Computed values

ordered WSe<sub>1.5</sub>S<sub>0.5</sub> in P-6m2; r2SCAN+D4; energy of formation -0.7 eV per atom
KIBrCl in C2/m; r2SCAN+rVV10; net moment 0.0 μB per atom
HfBeSi in P63/mmc; DFT-PBEsol; phonon-limited resistivity at 300 K along the best direction 12.50 μΩ cm; ratio of the highest to the lowest resistivity by direction 1.11; phonon-limited resistivity at 77 K by Ziman's formula 1.54 μΩ cm; rise of the phonon-limited resistivity with temperature at 300 K 0.42 % per K; Drude lifetime of the electrons at 300 K 45.7 fs; plasma energy in PBEsol 2.83 eV
WO<sub>3</sub>N<sub>2</sub>H<sub>4</sub> in P3<sub>2</sub>21; r2SCAN+rVV10; energy of formation -1.1 eV per atom
Ta<sub>2</sub>Te<sub>3</sub> (tantalum telluride) in C2/m; rev-vdW-DF2; net moment 0.0 μB per atom
LaB2C6 in Amm2; DFT (r2SCAN); volume 12 Å³ per atom
B2 SnSb; DFT (r2SCAN); share of sunlight that a flat surface absorbs 15 %; plasmonic quality −ε1/ε2 at 633 nm 1.05; reflectance at 633 nm 77 %; transmittance of daylight through a film 10 nm thick 11 %
Sr<sub>2</sub>OsH<sub>6</sub> (strontium osmium hydride) in Fm-3m; DFT (r2SCAN); net moment 0.0 μB per atom
intermetallic Li<sub>12</sub>Zn<sub>3</sub>Al<sub>3</sub>Sn<sub>2</sub> in R3m, wavelength: 800, thickness: 10; PBEsol, from the optical spectrum; plasma energy of the free electrons 5.06 eV
CsRbPtC<sub>2</sub> (cesium rubidium platinum carbide) in P-3m1; hybrid DFT (HSE06); computed band gap 1.9 eV
Mo<sub>3</sub>Se<sub>2</sub>S<sub>4</sub> in C2/c, temperature: 600, bands: hse06, doping: 21; Boltzmann transport at a constant relaxation time (r2SCAN's bands fitted to HSE06's, with spin-orbit coupling); Seebeck coefficient with 10²¹ electrons per cm³ at 600 K from the bands alone -123 μV/K; conductivity mass with 10²¹ electrons per cm³ at 600 K 0.83 mₑ; complexity factor with 10²¹ electrons per cm³ at 600 K 4.7; peak power factor with electrons at 600 K for 10 fs 51.7 μW/(cm K²); peak power factor with electrons at 600 K for 10 fs along the best axis 62.6 μW/(cm K²); ratio of the best axis's peak power factor with electrons at 600 K to the worst axis's at that doping 1.9
intermetallic Na<sub>7</sub>Pt<sub>3</sub> in P6<sub>3</sub>mc; a learned potential, at 300 K with vibrations, on a structure that the potential relaxed and DFT didn't; volume at 300 K with vibrations by a learned potential 24.41 Å³ per atom
YbGaAl in P63mc; BEEF-vdW; net moment 0.0 μB per atom
LaRa<sub>2</sub>I<sub>4</sub>Br<sub>3</sub> in P2<sub>1</sub>; r2SCAN+rVV10; density 5.62 g/cm³; energy above competing phases 97 meV/atom; cohesive energy 3.84 eV/atom
AgGaSiSe4 in I-4; DFT (r2SCAN); net moment 0.0 μB per atom
Ca<sub>3</sub>SnSe<sub>4</sub> (calcium tin selenide) in Pm-3m; r2SCAN+rVV10; volume 26 Å³ per atom